Simulation summary

Compound & System & Functional & Remark & Nearest-neighbour Si_ads–Co_surf distance [Å] & Nearest-neighbour H_ads–Co_surf distance [Å] & C-H bond length of the adsorbed species [Å] & C-Si bond length of the adsorbed species [Å] & Longest silicon-hydrogen bond length in the adsorbate [Å] \\
\hline
SiH3CH3 adsorbed on Co/Si-terminated CoSi(100) precovered with 3.4 CH2CHCH2 per nm² & 1.17 nm² cell & rev-vdW-DF2 & the layer rearranges into a higher form than its reference, and a lower one may exist & 2.33 & 1.49 & 1.10 & 1.90 & 1.80 \\